Computed values

Q: What does PET-MAD, on structures that it relaxed and DFT didn't give for a (0001)-oriented surface of trigonal Ni2CaLiGe2 in P-3m1 (remark: on the Ca side of (0001))?
A: The activation energy for dissociative chemisorption of H2(g) (ML potential energies and geometries) is 0.00 eV.

Task: estimate the PET-MAD, on structures that it relaxed and DFT didn't result for the (110) surface of B2 ScRh in Pm-3m (remark: on (110)).
Answer: activation energy for dissociative chemisorption of H2(g) (ML potential energies and geometries) 0.00 eV